Calculated properties

La<sub>2</sub>GeI<sub>2</sub> in P-3m1 by r2SCAN+rVV10 → hole mass in the heaviest direction 20.15 mₑ, holes' distance to the next band at their edge 0.00 eV, electrons' least distance to the next band, among the states near their edge 1.63 eV, holes' least distance to the next band, among the states near their edge 0.00 eV, mean hole mass within the layers 0.86 mₑ
ordered LiMg<sub>0.5</sub>Hg<sub>0.5</sub>Sb in I-42d by DFT (r2SCAN) → hole mass in the heaviest direction 0.37 mₑ, density-of-states mass of the holes 0.68 mₑ, holes' distance to the next band at their edge 0.04 eV, holes' least distance to the next band, among the states near their edge 0.00 eV
AcBiOS<sub>2</sub> in C2/m by DFT (r2SCAN) → hole mass in the heaviest direction 32.59 mₑ, holes' distance to the next band at their edge 0.02 eV, electrons' least distance to the next band, among the states near their edge 0.06 eV, holes' least distance to the next band, among the states near their edge 0.01 eV, mean electron mass within the layers in r2SCAN 0.29 mₑ
WS<sub>4</sub> in C2 by r2SCAN+D4 → hole mass in the heaviest direction 19.14 mₑ, holes' distance to the next band at their edge 0.35 eV, mean electron mass within the layers 0.31 mₑ
As2Te3 in P21/c by DFT (r2SCAN) → hole mass in the heaviest direction 4.87 mₑ, holes' distance to the next band at their edge 0.26 eV, electrons' least distance to the next band, among the states near their edge 0.00 eV, holes' least distance to the next band, among the states near their edge 0.09 eV, distance from the electrons' edge to the other spin's 0.00 eV, distance from the holes' edge to the other spin's 0.00 eV [experimental value: hole mass = 0.5 m_e (monoclinic, density-of-states)]
SrP2 in P21/c by DFT (r2SCAN) → hole mass in the heaviest direction 2.47 mₑ, holes' distance to the next band at their edge 0.46 eV, electrons' least distance to the next band, among the states near their edge 0.19 eV, holes' least distance to the next band, among the states near their edge 0.21 eV, distance from the electrons' edge to the other spin's 0.00 eV, distance from the holes' edge to the other spin's 0.00 eV
Cs<sub>2</sub>TlBiBr<sub>6</sub> in Fm-3m by r2SCAN+rVV10 → hole mass in the heaviest direction 0.16 mₑ, holes' distance to the next band at their edge 1.98 eV, electrons' least distance to the next band, among the states near their edge 0.00 eV, holes' least distance to the next band, among the states near their edge 1.89 eV, mean mass of the heavier carrier 0.29 mₑ
In2Te3 in Cc by r2SCAN+rVV10 → hole mass in the heaviest direction 2.92 mₑ, holes' distance to the next band at their edge 0.33 eV, electrons' least distance to the next band, among the states near their edge 0.06 eV, holes' least distance to the next band, among the states near their edge 0.25 eV [experimental value: In2Te3 (α (ordered, low-temperature), F-43m): hole mass = 1.1 m_e (approximate, from transport in intrinsic region)]